SrIr$_{4}$Ge$_{2}$ [P4$_{2}$/mnm]; r²SCAN; shear modulus: 83 GPa; Young's modulus: 216 GPa
TiMn [Pm-3m]; r²SCAN; shear modulus: 53 GPa; Young's modulus: 133 GPa
SrAu$_{3}$Ga$_{4}$ [P4/mmm]; r²SCAN; shear modulus: 22 GPa; Young's modulus: 60 GPa
YSc$_{2}$Rh [Pnma]; r²SCAN; shear modulus: 18 GPa; Young's modulus: 50 GPa